We ran PBE+D3 on a neutral Ga-on-Sb antisite (Ga_Sb) (site 2 of 2) in ordered GaP₀.₄As₀.₂Sb₀.₄ [Cm] (30 atoms/cell) and found that its net spin moment of the cell is 0.000 μB and its largest spin moment on one atom is 0.000 μB.
We ran AM05 on Fe substituting for Ga (site 2 of 3) in Ga5AlAs6 [P2] (1 in 10) (remark: doubtful: the moment doesn't fit the electron count, so bands are partly filled on this k-mesh) and found that its net spin moment of the cell is 4.265 μB and its largest spin moment on one atom is 3.393 μB.